Task: estimate the PBEsol result for the (110) surface of MoRu2Al in P4/mmm (4.2 Å film).
Answer: WF 4.83 eV

Task: estimate the PBEsol result for the (100) surface of HfAuN in Pmmn (9.2 Å film).
Answer: WF 3.97 eV

Task: estimate the r2SCAN+rVV10 result for the (110) facet of tetragonal Ti4MoCo3 in P4/mmm, tetragonal (d_slab = 4.3 Å).
Answer: WF 4.34 eV

Q: What does PBEsol give for the (10-10) facet of hexagonal ZrIrAs in P-62m, hexagonal (d_slab = 17.0 Å)?
A: The WF is 3.72 eV.

Task: estimate the r2SCAN result for the (100) facet of tetragonal Ta4FeCo in I422, tetragonal (d_slab = 12.1 Å).
Answer: WF 3.51 eV

Q: What does r2SCAN+rVV10 give for the (001) facet of triclinic FeCo4Ni7 in P-1, triclinic (d_slab = 18.0 Å)?
A: The WF is 5.04 eV.

Q: What does HISS give for the (001) surface of Y2Au in Pnma (13.3 Å film)?
A: The WF is 2.74 eV.

Q: What does WC give for the (001) facet of tetragonal MgIn8 in I4/mmm, tetragonal (d_slab = 4.9 Å)?
A: The WF is 4.21 eV.

Q: What does HISS give for the (100) facet of tetragonal In3Sn in I4/mmm, tetragonal (d_slab = 7.0 Å)?
A: The WF is 4.32 eV.

Q: What does r2SCAN+D3(BJ) give for the (10-10) facet of trigonal Mo2Zn in P-3m1, trigonal (d_slab = 19.1 Å)?
A: The WF is 3.91 eV.

Q: What does r2SCAN give for the (11-20) surface of CaLaPd4Ge2 in P-6m2 (10.9 Å film)?
A: The WF is 3.69 eV.

Q: What does PBEsol give for the (101) facet of tetragonal Zr2TiGa2 in P4/mbm, tetragonal (d_slab = 9.9 Å)?
A: The WF is 3.76 eV.

Q: What does PBEsol give for a slab cut parallel to the (11-20) plane of LaTaSi3 (~9 Å thick, indexed on the ordered crystal's axes, outermost Si replaced by Ge)?
A: The WF is 4.34 eV.

Q: What does HISS give for the (110) facet of monoclinic Sr3Mg2Al4 in C2/m, monoclinic (d_slab = 8.8 Å)?
A: The WF is 3.03 eV.

Q: What does HISS give for the (100) facet of tetragonal Ti4Co in I4/m, tetragonal (d_slab = 10.5 Å)?
A: The WF is 3.79 eV.

Task: estimate the r2SCAN result for the (11-20) facet of rhombohedral Sc2Zr3Zn2 in R3m, rhombohedral (d_slab = 4.8 Å).
Answer: WF 3.64 eV